Q: What does r²SCAN give for Dy3Co2Ge4 in C2/m?
A: The Ge 4p orbital occupancy per atom is 2.9 and the centre of gravity of the occupied Ge 4p states with respect to the Fermi energy is -3.06 eV.

Task: estimate the r2SCAN+rVV10 result for Tl2Ba2USe6 in C2/m.
Answer: U 5f orbital occupancy per atom 2.8, occupied U 5f band centre relative to the VBM -0.88 eV, Se 4p orbital occupancy per atom 4.6 and occupied Se 4p band centre relative to the VBM -1.46 eV

Q: What does r2SCAN+rVV10 give for C6H5AgN2O2S in P21/c?
A: The Ag 4d orbital occupancy per atom is 9.9, the occupied Ag 4d band centre relative to the VBM is -2.23 eV, the C 2p orbital occupancy per atom is 2.4, the occupied C 2p band centre relative to the VBM is -5.62 eV, the O 2p orbital occupancy per atom is 4.7 and the occupied O 2p band centre relative to the VBM is -3.15 eV.

Task: estimate the r²SCAN result for Mn3PtN antiperovskite.
Answer: Mn 3d orbital occupancy per atom 5.4, centre of gravity of the occupied Mn 3d states with respect to the Fermi energy -3.44 eV, Pt 5d orbital occupancy per atom 9.2, centre of gravity of the occupied Pt 5d states with respect to the Fermi energy -3.49 eV, N 2p orbital occupancy per atom 4.4 and centre of gravity of the occupied N 2p states with respect to the Fermi energy -6.21 eV

Q: What does r²SCAN give for LiCdInO3 in P21/m?
A: The O 2p orbital occupancy per atom is 5.1 and the occupied O 2p band centre relative to the VBM is -1.93 eV.

Task: estimate the r²SCAN result for CsTlZnF6 in Imma.
Answer: Zn 3d orbital occupancy per atom 9.9, occupied Zn 3d band centre relative to the VBM -3.19 eV, F 2p orbital occupancy per atom 5.7 and occupied F 2p band centre relative to the VBM -3.02 eV

Task: estimate the r2SCAN+rVV10 result for Bi2PdF8 in C2/m.
Answer: Bi 6s orbital occupancy per atom 1.9, occupied Bi 6s band centre relative to the VBM -7.51 eV, Bi 6p orbital occupancy per atom 1.0, occupied Bi 6p band centre relative to the VBM -4.57 eV, Pd 4d orbital occupancy per atom 8.3 and occupied Pd 4d band centre relative to the VBM -1.38 eV

Q: What does r2SCAN+U give for Cs2K4Cu2O5 in C2?
A: The Cs 5p orbital occupancy per atom is 5.9, the occupied Cs 5p band centre relative to the VBM is -8.77 eV, the K 3p orbital occupancy per atom is 5.9, the occupied K 3p band centre relative to the VBM is -13.29 eV, the Cu 3d orbital occupancy per atom is 9.3 and the occupied Cu 3d band centre relative to the VBM is -3.60 eV.

Q: What does r²SCAN give for GdYRu2Si4 in Pm?
A: The Gd 5d orbital occupancy per atom is 2.3, the centre of gravity of the occupied Gd 5d states with respect to the Fermi energy is -2.68 eV, the Gd 4f orbital occupancy per atom is 7.0, the centre of gravity of the occupied Gd 4f states with respect to the Fermi energy is -5.27 eV, the Y 4d orbital occupancy per atom is 2.1 and the centre of gravity of the occupied Y 4d states with respect to the Fermi energy is -2.60 eV.

Q: What does r²SCAN give for La2MgNi4As3 in P-4m2?
A: The As 4s orbital occupancy per atom is 1.5, the centre of gravity of the occupied As 4s states with respect to the Fermi energy is -11.71 eV, the As 4p orbital occupancy per atom is 3.9 and the centre of gravity of the occupied As 4p states with respect to the Fermi energy is -4.04 eV.

Q: What does r2SCAN+rVV10 give for Na4Y3BiTe8 in R-3m?
A: The Y 4d orbital occupancy per atom is 1.8, the Bi 6s orbital occupancy per atom is 2.0, the occupied Bi 6s band centre relative to the VBM is -10.37 eV, the Bi 6p orbital occupancy per atom is 2.4, the Te 5s orbital occupancy per atom is 1.8 and the occupied Te 5s band centre relative to the VBM is -10.13 eV.

Task: estimate the r²SCAN result for Ni3Pd3Pt2 in Immm.
Answer: Ni 3d orbital occupancy per atom 8.7, centre of gravity of the occupied Ni 3d states with respect to the Fermi energy -2.06 eV, Pd 4d orbital occupancy per atom 9.3, centre of gravity of the occupied Pd 4d states with respect to the Fermi energy -3.18 eV, Pt 5d orbital occupancy per atom 9.0 and centre of gravity of the occupied Pt 5d states with respect to the Fermi energy -3.47 eV